{"formula": "SnGe₃Si₆", "sg": "#44", "case": "biaxially strained by +3% in the (100) plane", "xc": "HSE06 hybrid DFT", "volume [Å3/atom]": 23}